DFT results

Compound  Functional  Remark  Standard deviation over sites of the Fermi level, counted upwards from the conduction band minimum, at which the ion takes two electrons and parts into a neutral O vacancy and a distant ion (charge +1) [eV]
substitutional F on the O site in amorphous In-Zn-O (In:Zn = 2:1)  HSE06 (relaxed in HSE06)  a learned potential made the glass; not checked against measurements; the sites that gave a value needn't be typical; some of the neutral vacancies are shallow in r2SCAN, and may ionise in a larger cell  0.27
F on O's site in amorphous In-Ga oxide (In:Ga = 2:1)  HSE  a learned potential made the glass; not checked against measurements; the sites that gave a value needn't be typical; some of the neutral vacancies are shallow in r2SCAN, and may ionise in a larger cell  0.14